Calculations on InPS4 (I-4) with r2SCAN yield a magnetic moment of 0.00 μB per atom. Calculations on Ca3Mg2Al4Si4P2 (C2/m) with revTPSS yield a magnetic moment of 0.00 μB per atom.